DFT (PBEsol) run on Y3PtAl3Ge2 (space group P-62m, #189), (10-10) surface plane, 6.0 Å slab finished: density of states N(E) averaged over approximately EF ± 0.2 eV = 0.341 states/eV per atom